DFT results

formula, space group, case, method, remark, result
"methylated amorphous SiO2 (a model of SiOCH), with 2.8 Si-CH3 and 1.4 OH per nm²", -, "reaction O-H* + Ru(tmm)(CO)3 → O-Ru(CO)3(tmm·H)* (Ru(tmm)(CO)3 = tricarbonyl(trimethylenemethane)ruthenium) at a full inhibitor layer of butyltrihydroxysilane (bound by Si(nBu)(OH)3 → SiC4H11O3* + H*; 2.8 per nm²), less one molecule per cell,, 1.45 nm² cell, gas at 10 Pa", transition-state theory on optB88-vdW//r2SCAN+rVV10, "not checked against measurements; a higher saddle may lie on the way; a surface atom is drawn up, over an unknown barrier; an unconfirmed saddle; one patch of a glass that a learned potential made; the slab may have a lower form; with estimated vibrations", "Arrhenius activation energy of the reaction from the adsorbed state (250 °C) 1.71 eV; log10 of the rate constant of the reaction from the adsorbed state in s⁻¹ (250 °C) -3.4; log10 of the reverse rate constant in s⁻¹ (250 °C) 2.4; log10 of the forward rate per site in s⁻¹, ignoring the reverse reaction (250 °C) -8.2"
In-Ga-O in the amorphous phase (In:Ga at. ratio 3:1), -, "O atom (bonded to 2 In and 1 Ga at 1.92 to 2.14 Å), quenched, defect-free, sample ID 4", r2SCAN with semicore states, such values missed their lab check; a learned potential made the glass, quadrupole coupling C_Q of ¹⁷O 5.63 MHz
gas-phase dissociative electron attachment e⁻ + BF3(OMe2) → BF2(OMe2)⁻ (as loosely held pieces) + F, -, -, ωB97M-V//ωB97X-D3(BJ), not checked against measurements, thermochemical threshold energy at 0 K 6.46 eV
HfSiO4, I41/amd, interstitial W, DD-RSH-CAM, "a lower state may be missing; spin-orbit coupling matters here, and is left out; less sure for a partly filled d or f shell; a charge may not be stable; this method missed its lab check", transition level above valence band (+1/0) 6.47 eV; transition level below conduction band (+1/0) 2.39 eV; transition level above valence band (0/-1) 6.58 eV; transition level below conduction band (0/-1) 2.29 eV; transition level above valence band (-1/-2) 6.73 eV; transition level below conduction band (-1/-2) 2.13 eV
the gas-phase ion-pair formation e⁻ + AsH(NMe2) → As(NMe2)⁺ + H⁻ + e⁻, -, -, r2SCAN-D4//ωB97X-D3(BJ), not checked against measurements, thermochemical threshold energy at 0 K 9.09 eV
the gas-phase dissociation MoO2(NMe2)2 → MoO2(NMe2) + NMe2, -, -, ωB97M-V//ωB97X-D3(BJ), not checked against measurements, bond dissociation energy at 0 K 3.25 eV
aqueous cleavage of the Si-O bond of SiF2-O in the ring SiF2O(SiH2O)2 (a cluster model of strained SiO2) by F⁻, -, "3 additional explicit water molecules, 1 M etchant, associative mechanism", r2SCAN-D4/SMD//B3LYP-D4, this method missed its lab check; the change with temperature is unreliable, "log10 of the Eyring rate per bond in s⁻¹ (80 °C, 1 mol/L of etchant) 8.8"
gas-phase dissociative ionization e⁻ + ZnCl(NEtMe) → Zn(NEtMe)⁺ + Cl + 2 e⁻, -, -, PBE0-D3(BJ)//ωB97X-D3(BJ), not checked against measurements, thermochemical threshold energy at 0 K 11.61 eV
unsupported 6-cation-layer slab model of the rutile (P42/mnm) TiO₂ (100) surface, -, "2×2 surface unit cell, area 54 Å², H₂O adsorbed on both sides, 8 on each", r2SCAN+rVV10, not checked against measurements, "effective coordination number in cation layer 1 (counted from the surface, mean of both faces) 5.5; effective coordination number in cation layer 2 (counted from the surface, mean of both faces) 5.8; effective coordination number in cation layer 3 (counted from the surface, mean of both faces) 5.9"
one Sr atom on free-standing pristine hexagonal bilayer SiO2, -, -, HSE06+rVV10 on r2SCAN+rVV10 geometries, the same calculation in r2SCAN+rVV10 missed its lab check, "binding energy (at its deepest site, against the free atom, positive if bound) 0.11 eV; energy relative to the free atom (at the transition state for passing through) 1.64 eV"
gas-phase reaction Ta((CH3)3CN)(N(CH3)2)3 → Ta((CH3)3CN)(N(CH3)2)2 + N(CH3)2, -, -, a collision-limit estimate on ωB97M(2)//PBE0-D3(BJ) with Lindemann falloff, not checked against measurements, "log10 of an upper bound on the rate constant in s⁻¹ (300 °C, in 100 Pa of N2) -14.6"
reaction Ru(C6H6)(chd)* → Ru(cyclo[CH2CHCHCHCHCH])(C6H6)* + H* on Ru(0001) precovered with 7.5 H per nm², -, "1.59 nm² cell, chd: 1,3-cyclohexadiene", rev-vdW-DF2, this method missed its lab check on clean surfaces' barriers, "activation barrier from the adsorbed reactant 1.24 eV; energy of the transition state less that on the clean surface, both relative to the gas 0.14 eV"